Task: estimate the ωB97M-V/C-PCM//B3LYP-D4 result for HF2⁻-mediated Si–N bond scission in the SiCN model cluster Si(CH3)2(NH2)-NHSiH3 in water (3 additional explicit H₂O, etchant at 1 mol L⁻¹, associative reaction path) (remark: this method missed its lab check; probably overstates the barrier, as another protonated group would leave first; ωB97M-V's Si-N barriers are far below those from measured etch rates).
Answer: Gibbs energy barrier at 25 °C (largest rise from the reactants or any minimum reached first) 76.6 kJ/mol and log10 of the Eyring rate per bond in s⁻¹ (25 °C, 1 mol/L of etchant) -0.6

Q: What does PBE0-D3(BJ)/SMD//B3LYP-D4 give for the aqueous oxidation of the Si-Si bond of Si(SiH3)2(OH)-SiH3 (a cluster model of silicon) by H2O2 with F⁻ (3 further explicit waters, etchant at 1 mol/L, its parts already together, an alternative to the lowest path found, multistep oxidation) (remark: this method missed its lab check)?
A: The Gibbs energy barrier at 25 °C (largest rise from the reactants or any minimum reached first) is 72.6 kJ/mol.

Task: estimate the LC-ωPBE-D3(BJ)/SMD//B3LYP-D4 result for the neutral hydrolysis of the Ge–H bond of SiGe in aqueous media (cluster model: GeH2(SiH3)–H) (extra explicit H2O: 3, medium: pure water, mechanism: direct with no adduct) (remark: this method missed its lab check; ωB97M-V's barriers for Ge and SiGe are far above those from measured etch rates).
Answer: Gibbs energy barrier at 25 °C (largest rise from the reactants or any minimum reached first) 189.5 kJ/mol and log10 of the Eyring rate per bond in s⁻¹ (25 °C, in pure water) -20.4

Task: estimate the PBE0-D3(BJ)/SMD//B3LYP-D4 result for the aqueous cleavage of the Si-O bond of Si(OH)2-O in the ring Si(OH)2O(SiH2O)4 (a cluster model of SiO2) by HF2⁻ (3 further explicit waters, etchant at 1 mol/L, associative path) (remark: this method missed its lab check).
Answer: Gibbs energy barrier at 25 °C (largest rise from the reactants or any minimum reached first) 52.3 kJ/mol and log10 of the Eyring rate per bond in s⁻¹ (25 °C, 1 mol/L of etchant) 3.6

Q: What does LC-ωPBE-D3(BJ)/SMD//B3LYP-D4 give for B–O bond cleavage in B(OH)2-OSi(OH)3 (a borosilicate glass cluster model) by H2SO4 in aqueous solution (microsolvated by 3 additional H2O, c(preassociated etchant) = 1 mol/L, competing associative path, not the lowest path found) (remark: this method missed its lab check)?
A: The Gibbs energy barrier at 25 °C (largest rise from the reactants or any minimum reached first) is 65.2 kJ/mol.

Q: What does LC-ωPBE-D3(BJ)/SMD//B3LYP-D4 give for Si–N bond cleavage in the silicon oxynitride cluster model Si(NHSiH3)(OSiH3)(OH)-NHSiH3 by OH⁻ in aqueous solution (3 additional explicit H₂O, etchant at 1 mol L⁻¹, associative reaction path) (remark: this method missed its lab check; ωB97M-V's Si-N barriers are far below those from measured etch rates)?
A: The Gibbs energy barrier at 25 °C (largest rise from the reactants or any minimum reached first) is 47.0 kJ/mol and the log10 of the Eyring rate per bond in s⁻¹ (25 °C, 1 mol/L of etchant) is 4.6.

Task: estimate the r²SCAN-D4/SMD//B3LYP-D4 result for aqueous W-O scission with HF as the etching species (WO2(OH)-OWO2OH cluster for WO3) (+3 explicit H₂O, c(etchant) = 1 mol/L, metal first coordinates the entering group, alternative to the most favorable path found) (remark: this method missed its lab check; the metal has fewer neighbors than in many solids, so may react far more easily than its film; the metal may hold too few waters; ωB97M-V's barriers on metals are below measured ones; forms with a further bridge, which can be much lower, were left out).
Answer: Gibbs energy barrier at 25 °C (largest rise from the reactants or any minimum reached first) 44.4 kJ/mol

Task: estimate the ωB97M-V/SMD//B3LYP-D4 result for the reaction SiF3-SiH3 + HF (Si-Si cleavage, aqueous, Si cluster model) (3 additional explicit H₂O, etchant at 1 mol L⁻¹, alternative pathway (associative) rather than the lowest found) (remark: this method missed its lab check).
Answer: Gibbs energy barrier at 25 °C (largest rise from the reactants or any minimum reached first) 106.6 kJ/mol

Q: What does ωB97M-V/SMD//B3LYP-D4 give for the aqueous cleavage of the Si-C bond of Si(OH)F2-CH3 (a cluster model of a low-k organosilicate) by HF (3 further explicit waters, etchant at 1 mol/L, an alternative to the lowest path found, associative path) (remark: this method missed its lab check)?
A: The Gibbs energy barrier at 25 °C (largest rise from the reactants or any minimum reached first) is 147.8 kJ/mol.

Q: What does ωB97M-V/SMD//B3LYP-D4 give for the oxidation of the Si-Si linkage in Si(SiH3)F2-SiH3 (a molecular model of silicon) in aqueous media with H2SO5 as the oxidant (3 more explicit waters, c(etchant) = 1 mol/L, etchant preassembled, oxidation in multiple steps) (remark: this method missed its lab check)?
A: The Gibbs energy barrier at 25 °C (largest rise from the reactants or any minimum reached first) is 76.3 kJ/mol and the log10 of the Eyring rate per bond in s⁻¹ (25 °C, 1 mol/L of preassociated etchant) is -0.6.

Q: What does LC-ωPBE-D3(BJ)/SMD//B3LYP-D4 give for the aqueous cleavage of the Hf-N bond of Hf(NH2)3-NHHf(NH2)3 (a cluster model of a nitrogen-rich nitride of Hf) by acid hydrolysis with H3O⁺ (1 M etchant, +3 explicit H2O, hydrolytic cleavage) (remark: this method missed its lab check; the metal has fewer neighbors than in many solids, so may react far more easily than its film; the metal may hold too few waters; ωB97M-V's barriers on metals are below measured ones; forms with a further bridge, which can be much lower, were left out)?
A: The Gibbs energy barrier at 25 °C (largest rise from the reactants or any minimum reached first) is 35.9 kJ/mol and the log10 of the Eyring rate per bond in s⁻¹ (25 °C, 1 mol/L of etchant) is 6.5.

Q: What does LC-ωPBE-D3(BJ)/SMD//B3LYP-D4 give for aqueous silicon–hydrogen bond oxidation in the Si(SiH3)3–H cluster model of Si with ClO⁻ as the oxidant (explicit solvation by 3 further H2O, 1 mol/L etchant, a pathway other than the lowest identified, oxidation proceeding in one step) (remark: this method missed its lab check)?
A: The Gibbs energy barrier at 25 °C (largest rise from the reactants or any minimum reached first) is 132.2 kJ/mol.

Q: What does ωB97M-V/SMD//B3LYP-D4 give for aqueous Si-Si bond oxidation with H2O2 as the oxidant in the SiH2(OH)-Si(SiH3)(GeH3)2 cluster used to model SiGe (stepwise oxidation mechanism, 3 additional explicit waters, etchant concentration 1 mol/L) (remark: this method missed its lab check)?
A: The Gibbs energy barrier at 25 °C (largest rise from the reactants or any minimum reached first) is 89.5 kJ/mol, the log10 of the Eyring rate per bond in s⁻¹ (25 °C, 1 mol/L of etchant) is -2.9 and the log10 of the second-order Eyring rate constant per bond in L mol⁻¹ s⁻¹ (25 °C, dilute limit) is -2.9.

Q: What does ωB97M-V/C-PCM//B3LYP-D4 give for the aqueous cleavage of the Si-Ge bond of Si(OSiH3)(GeH3)2-GeH3 (a cluster model of SiGe under its native oxide) by HF (3 additional explicit H₂O, etchant at 1 mol L⁻¹, associative reaction path) (remark: this method missed its lab check; ωB97M-V's barriers for Ge and SiGe are far above those from measured etch rates)?
A: The Gibbs energy barrier at 25 °C (largest rise from the reactants or any minimum reached first) is 92.0 kJ/mol and the log10 of the Eyring rate per bond in s⁻¹ (25 °C, 1 mol/L of etchant) is -3.3.

Task: estimate the ωB97M-V/C-PCM//B3LYP-D4 result for the aqueous cleavage of the Zr-N bond of ZrF3-NHZr(OH)3 (a cluster model of the oxidised surface of a nitride of Zr) by H2O2 (keeping its O-O bond) (3 further explicit waters, etchant at 1 mol/L, an alternative to the lowest path found, a path on which the metal first binds the new group) (remark: this method missed its lab check; the metal has fewer neighbors than in many solids, so may react far more easily than its film; the metal may hold too few waters; ωB97M-V's barriers on metals are below measured ones; forms with a further bridge, which can be much lower, were left out).
Answer: Gibbs energy barrier at 25 °C (largest rise from the reactants or any minimum reached first) 66.3 kJ/mol

Task: estimate the PBE0-D3(BJ)/SMD//B3LYP-D4 result for the wet-etch reaction in which liquid water breaks the Si-Si bond of silicon modeled as a Si(SiH3)2(OH)-SiH3 cluster (extra explicit H2O: 2, medium: pure water, mechanism: direct with no adduct) (remark: this method missed its lab check).
Answer: Gibbs energy barrier at 25 °C (largest rise from the reactants or any minimum reached first) 118.6 kJ/mol and log10 of the Eyring rate per bond in s⁻¹ (25 °C, in pure water) -8.0